Simulation summary

When polar orthorhombic (Pca21) ZrO2 with Y on 6.25% of the cation sites and Nb on 6.25% of the cation sites ((001) film at +2% biaxial strain, one quasi-random Zr28Y2Nb2O64 cell, uniform polarization reversal through the tetragonal structure) is calculated with r²SCAN+rVV10 (remark: the band's highest image may be no saddle; the tetragonal structure is no minimum here, so the path may pass by others), the V‡ per cation site is 35.18 Å3 and the calculated energy gap (at the transition state) is 3.81 eV. When the reaction NH3(g) → NH2* + H* (dissociative adsorption; NH2 goes to the In atom and H to the P atom) at two bonded surface atoms (bare In and bare P) on clean InP(110) (1.47 nm² cell) is calculated with transition-state theory on r²SCAN+rVV10 (remark: this method missed its lab check on barriers), the log10 of the barrier-crossing rate in s⁻¹ per vacant site from the gas phase at 400 °C and 1 Torr is -3.1, the log10 of the barrier-crossing rate in s⁻¹ per vacant site from the gas phase at 550 °C and 1 Torr is -2.1, the log10 of the barrier-crossing rate in s⁻¹ per vacant site from the gas phase at 700 °C and 1 Torr is -1.4, the lg(k/s⁻¹) for passage over the barrier from the adsorbed state at 400 °C is -1.8, the lg(k/s⁻¹) for passage over the barrier from the adsorbed state at 550 °C is 0.8 and the lg(k/s⁻¹) for passage over the barrier from the adsorbed state at 700 °C is 2.6. When a Cr-for-Al substitution (CrAl) in ordered Ga0.75Al0.25P in P-43m, cubic (chemically ordered alloy) is calculated with DD-RSH-CAM (remark: this method missed its lab check), the q_max (stable charge states) is 1 e and the lowest stable charge state is -1 e. When a B atom (in B2H6; bonded to 4 H, and to Al of the surface) of reacted B2H6 (rearranged) on pristine AlN (10-10) facet (adsorbate coverage of 1.08 per nm²) is calculated with r²SCAN ΔSCF on r²SCAN+rVV10 geometries (remark: not checked against measurements; other products may be lower), the ΔEB(B 1s) relative to B coordinated by 4 H and one B in B2H6 gas is -2.45 eV, the B 1s chemical shift in the initial-state approximation, referenced to boron bonded to 4 H and one B in the free B2H6 molecule is -0.33 eV and the B 1s BE shift due to final-state effects (ref. B bound to 4 H and B in B2H6 vapour) is -2.12 eV. When the homogeneous gas reaction in which PtCl2(CO) oxidatively adds SiHCl3 to afford PtH(SiCl3)Cl2(CO) is calculated with ωB97X-D3(BJ), the atomic charge of Pt in the first reactant from Hirshfeld population analysis is 0.41 e, the reacting Si-H bond distance in reactant 2 is 1.47 Å, the Mayer bond index for the Si-H bond that reacts in the second reactant is 0.94 and the Hirshfeld charge on Si in the second reactant is 0.35 e. We ran r²SCAN+rVV10 on one H2 molecule in GeSe (amorphous) (at one cell's bottleneck, in a ring of 9 Ge and 4 Se atoms, centred 1.89 Å from the nearest atom of the undisturbed glass, closest contact H to Ge 2.56 Å, at the transition state) (remark: a learned potential made the glass; a lower path may be missing) and found that its highest harmonic frequency of the guest (host atoms fixed) is 4250 cm^-1, its rigid-host harmonic frequency ω of guest mode 2 (in descending order of frequency) is 740 cm^-1, its rigid-host harmonic frequency ω of guest mode 3 (in descending order of frequency) is 350 cm^-1, its 4th highest harmonic frequency from the guest-only partial Hessian is 290 cm^-1 and its 5th highest harmonic frequency from the guest-only partial Hessian is 120 cm^-1. We ran RPBE//rev-vdW-DF2 on the reaction Al(C2H5)(dmap)* → Al(dmap)* + C2H5* on Al-terminated Ni2Al3(10-11) (dmap: 1-dimethylamino-2-propoxide) and found that its reaction barrier measured from the adsorbed reactant is 0.88 eV. When Bi on Mo's site in 2H-MoTe2 in P63/mmc is calculated with HSE06 hybrid DFT, the shortest Bi–Te bond length, q = -2 is 2.93 Å and the displacement of Bi from the lattice site in charge state -2 is 0.35 Å.